First-principles data

Crystal  Space group  Method  Density of states within about 0.4 eV of the Fermi level [states/eV per atom]  Shear modulus (Hill average) [GPa]  Young's modulus (Hill average) [GPa]  Elastic constant C11 [GPa]  Elastic constant C12 [GPa]  Elastic constant C13 [GPa]
La4AsTe3  I4/mmm  DFT-PBEsol  0.579  30.74  79.51  164.9  14.66  14.16